Calculated properties

[r²SCAN+D3(BJ)] Ta2W2Se7Te (P1), +0.8% uniaxial strain along [001]: atomic volume = 22.0 Å^3/atom
[LDA] tetragonal BAlAs2 (P-4m2): second-order elastic constant C33 = 191.6 GPa, second-order elastic constant C44 = 75.22 GPa
[PBEsol] monoclinic HfZrCN (P2/m), uniaxial strain ε = -1.5% along [001]: D(E) averaged from about 0.2 eV below to about 0.2 eV above EF = 0.250 states/eV per atom, strain-induced change in total energy = 4.045 meV per atom, uniaxial normal stress (compression negative) = -6.759 GPa
[SCAN] SnSi3C2Ge2 (P3m1) (remark: doubtful: it includes the strain energy of another functional's geometry): E_f = 0.23 eV atom⁻¹
[PBE] orthorhombic PbCd2S3 (Imm2): atomic volume = 29.4 Å^3/atom
[AM05] ε-nickel nitride: E_f = -0.01 eV atom⁻¹
[PBEsol] cubic iron indium sulfide (Fd-3m), +3.6% [001] uniaxial strain, lateral dimensions fixed: net magnetic moment μ = 0.57 μB/atom
[PBEsol] Ga3AlN2P2 (Cm): D(E) averaged from about 0.2 eV below to about 0.2 eV above EF = 0.039 states/eV per atom